First-principles data

Compound; Space group; Functional; Remark; Enthalpy of formation [eV per atom]; observed
Ti3Ni2AgAl15; Cm; r2SCAN; -; -0.15; -
P2 Sr1; P2₁/c, monoclinic; HSE06; doubtful: it includes the strain energy of another functional's geometry; -0.87; -
Au1 Cu1 In6 La2; Amm2, orthorhombic; PET-OMAD-S (machine-learned potential); -; -0.43; -
Ir3 Mn4 Pt1 Sn4; P4̄3m, cubic; PET-OMat-S (machine-learned potential); not the ground state; -0.16; -
Be1 Cu3 Se2 Te2; C2, monoclinic; PBEsol; -; -0.16; -
Te2 W1; Pnma, orthorhombic; r2SCAN+D3(BJ); -; -0.11; Te2 W1 (Pmn21): formation enthalpy = -38 kJ/mol (single crystal, 298.15 K, fluorine combustion calorimetry)
Cu1 Pd2 V1; P4/mmm, tetragonal; SevenNet-0 (machine-learned potential); -; -0.15; -
Pd3Au4; Immm; optB88-vdW; doubtful: it includes the strain energy of another functional's geometry; -0.08; -
Pd2 Sb1 Zr1; P6₃/mmc, hexagonal; r2SCAN; -; -0.73; -
Cu1 S1 Sc1 Se2 Sr1; Cmcm, orthorhombic; MS-B86bl; doubtful: it includes the strain energy of another functional's geometry; -1.52; -
ordered Sc₀.₃In₀.₁Ga₀.₂Al₀.₄N; C2, monoclinic; r2SCAN; -; -1.31; -
Ru2AuAl3; P4/mmm; r2SCAN; -; -0.70; -